Calculated properties

DFT-HSE06 run on monoclinic HfO2 (space group P21/c), Sc on Hf's site next to interstitial Cu, charge +1, spin 1/2, about C1 symmetry, nucleus: Cu with 4 O at 1.90 to 1.93 Å, 1 Sc at 2.51 Å and 1 Hf at 2.59 Å, part of the defect and with the most spin finished: net spin on the atom (in its Voronoi cell) = 0.648 electrons, net p spin on the atom (in its PAW sphere) = -0.006 electrons, net d spin on the atom (in its PAW sphere) = 0.668 electrons
r2SCAN on HSE06 geometries run on 4H-SiC (space group P63mc), Al on Si's site next to O on C's site, 4H polytype, charge 0, spin 1/2, on the hexagonal site of C and the quasi-cubic site of Si, about C1 symmetry, nucleus: C with 4 Si at 1.87 to 1.89 Å, 4.6 Å from the atom with the most spin finished: net spin on the atom (in its Voronoi cell) = 0.018 electrons